{"compound": "clean (10-10) surface of GaN", "system": "C atom (bonded to H and 2 C; C-C 1.39 Å) of intact adsorbed pyridine, at a coverage of 1.01/nm²", "method": "r2SCAN ΔSCF on r2SCAN+rVV10 geometries", "remark": "not checked against measurements; less sure, as electrons probably drifted into a level that the hole pulls down", "core-level C 1s binding-energy shift (relative to C bonded to H and 2 C in gaseous pyridine, 1.39 and 1.39 Å from its heavy neighbours) [eV]": 0.26, "final-state (screening) part of the C 1s shift (relative to C bonded to H and 2 C in gaseous pyridine, 1.39 and 1.39 Å from its heavy neighbours) [eV]": -1.47}
{"compound": "p(2×1)-O/Mo(110) (0.5 ML, threefold hollow)", "system": "C atom (bonded to H and 2 C; one of 5 alike) of intact adsorbed benzaldehyde, at a coverage of 0.89/nm²", "method": "r2SCAN ΔSCF on r2SCAN+rVV10 geometries", "remark": "not checked against measurements", "core-level C 1s binding-energy shift (relative to C bonded to H and 2 C in gaseous benzaldehyde, a mean over 5 such atoms, after adding the adsorbate-free surface's work function) [eV]": -1.74, "initial-state part of the C 1s shift (relative to C bonded to H and 2 C in gaseous benzaldehyde, a mean over 5 such atoms, after adding the adsorbate-free surface's work function) [eV]": 0.16, "final-state (screening) part of the C 1s shift (relative to C bonded to H and 2 C in gaseous benzaldehyde, a mean over 5 such atoms, after adding the adsorbate-free surface's work function) [eV]": -1.90}
{"compound": "hydroxylated α-Al2O3(0001) termination with 15.3 μ-OH/nm²", "system": "C atom (in a molecule with no bond to the surface; bonded to 3 H and C; one of 6 alike) of intact adsorbed Ir(acac)3, at a coverage of 0.73/nm²", "method": "r2SCAN ΔSCF on r2SCAN+rVV10 geometries", "remark": "not checked against measurements", "core-level C 1s binding-energy shift (relative to C bonded to 3 H and C in gaseous Ir(acac)3) [eV]": -0.84, "initial-state part of the C 1s shift (relative to C bonded to 3 H and C in gaseous Ir(acac)3) [eV]": 0.00, "final-state (screening) part of the C 1s shift (relative to C bonded to 3 H and C in gaseous Ir(acac)3) [eV]": -0.84}
{"compound": "β-Si3N4(0001) (6.0 NH2/nm², 6.0 NH/nm²)", "system": "C atom (in C5H4F3O2, which has no bond to the surface; bonded to O and 2 C; one of 2 alike) of reacted trifluoroacetylacetone (enol) (split into C5H4F3O2 (with no bond to the surface) and H (on N)), at a coverage of 0.67/nm²", "method": "r2SCAN ΔSCF on r2SCAN+rVV10 geometries", "remark": "not checked against measurements; other products may be lower", "core-level C 1s binding-energy shift (relative to C bonded to O and 2 C in gaseous Htfac, C-O 1.24 Å, C-C 1.41 to 1.54 Å) [eV]": -2.83, "initial-state part of the C 1s shift (relative to C bonded to O and 2 C in gaseous Htfac, C-O 1.24 Å, C-C 1.41 to 1.54 Å) [eV]": -1.81, "final-state (screening) part of the C 1s shift (relative to C bonded to O and 2 C in gaseous Htfac, C-O 1.24 Å, C-C 1.41 to 1.54 Å) [eV]": -1.02}